First-principles data

At the r2SCAN+rVV10 level, the etch step (*O)Si(OH)3 + H2O(g) → *OH + Si(OH)4(g) (H2O breaking the last Si-O back bond; once the site has reacted with 2 H2O) on non-crystalline Si₂N₂O with functional groups at areal densities of 1.7 nm⁻² (NH₂), 3.4 nm⁻² (OH) and 3.4 nm⁻² (NH) (reaction site: Si, initial bonds to O: 1.62, 1.63, 1.63 and 1.68 Å, bond broken: 1.68 Å, cell area: 1.18 nm²) (remark: one patch of a glass that a learned potential made; one site of one small amorphous model; the surface is metastable, as it has a lower form) shows a Si-O distance at the transition state (a bond that the reaction forms) of 1.82 Å, a O-H distance at the transition state (a bond that the reaction forms) of 1.94 Å, a scissile O–H bond length in the transition structure of 0.98 Å and a scissile Si–O bond length in the transition structure of 2.21 Å. At the r2SCAN+rVV10 level, the reaction O-Si(SiCl3)Cl2* + H2O + NH3 → O-Si(SiCl3)Cl(OH)* + NH3·HCl (co-reactant's ligand exchange; following O-H* + Si2Cl6 → O-Si(SiCl3)Cl2* + HCl; the grafted Si is bonded to one O of the surface; SiCl3 = trichlorosilyl) on α-cristobalite SiO2(101) with 4.9 single silanols per nm² (1.63 nm² cell) shows a TS bond length of the new Si-O bond of 2.33 Å, a TS bond length of the scissile O-H bond of 1.02 Å and a TS bond length of the scissile Si-Cl bond of 2.07 Å.